Simulation summary

| Compound | experiment | Functional | E_form [eV atom⁻¹] |
|---|---|---|---|
| wadeite-type K₂Si₄O₉ | K2Si4O9 (triclinic, P-1): formation enthalpy = -4315.8 kJ/mol (298 K) | r²SCAN0 | -2.92 |